{"formula": "Y6Ge3Se2S", "sg": "No. 12", "xc": "OFR2", "cell volume per atom [Å³ per atom]": 23.8}
{"formula": "Ge3Se", "sg": "No. 63", "xc": "r2SCAN", "electronic DOS in a window of about ±0.2 eV centered on the Fermi energy [states/eV per atom]": 0.422}
{"formula": "Ba4Hf3O10", "sg": "No. 139", "xc": "r2SCAN", "cell volume per atom [Å³ per atom]": 15.5}
{"formula": "BaZnCu", "sg": "No. 187", "xc": "PET-OMat-S (machine-learned potential)", "cell volume per atom [Å³ per atom]": 27.0}
{"formula": "Sb5AlN3P3", "sg": "No. 156", "xc": "HSE06", "computed bandgap [eV]": 0.50}
{"formula": "HfV2SSe5", "sg": "No. 156", "xc": "r2SCAN", "magnetic moment [μB/atom]": 0.24}
{"formula": "CdZn5S4Se2", "sg": "P3m1", "case": "at 1 GPa", "xc": "r2SCAN", "a-axis lattice constant [Å]": 3.905, "cell parameter along the c axis [Å]": 19.28, "ρ [g/cm³]": 4.731, "average nearest-neighbor distance ⟨d_NN⟩ [Å]": 2.352, "min. Se–1NN distance [Å]": 2.419, "largest Se–ligand distance in the first coordination shell [Å]": 2.620}
{"formula": "TiSn2Se6", "sg": "No. 148", "xc": "rVV10", "cell volume per atom [Å³ per atom]": 25.6}
{"formula": "double perovskite Ba2ScSbO6", "xc": "r²SCAN+D3(BJ)", "formation enthalpy [eV/atom]": -3.02}
{"formula": "CaRh2Sn2", "sg": "Fmmm", "xc": "optPBE-vdW", "cell volume per atom [Å³ per atom]": 22.3}
{"formula": "Ca2NI", "sg": "No. 194", "case": "+1% (10-10) biaxial strain", "xc": "mBEEF", "cell volume per atom [Å³ per atom]": 23.8}
{"formula": "NaAlZrO4", "sg": "No. 82", "xc": "MACE-MPA-0 (machine-learned potential)", "remark": "without LO-TO splitting", "top zone-centre optical mode [cm-1]": 793}
{"formula": "YCoSi", "sg": "No. 129", "xc": "r2SCAN", "lowest optical phonon frequency at Γ (imaginary shown as negative) [cm-1]": 139.9}
{"formula": "Ga2Al4N3As3", "sg": "No. 8", "case": "ε_[100] = +1.6%, uniaxial", "xc": "PET-MAD-S 1.6 (machine-learned potential)", "remark": "doubtful: this method may have relaxed the cell to another structure than the given one", "strain energy per atom [meV atom⁻¹]": -1.176, "uniaxial tensile stress (negative in compression) [GPa]": -2.720}
{"formula": "MgAu2Al", "sg": "No. 225", "xc": "PBEsol", "formation enthalpy [eV/atom]": -0.50}
{"formula": "Cd2Mn2SeTe3", "sg": "No. 156", "xc": "HSE03", "remark": "not the ground state", "largest on-site spin moment [Bohr magnetons]": 4.671}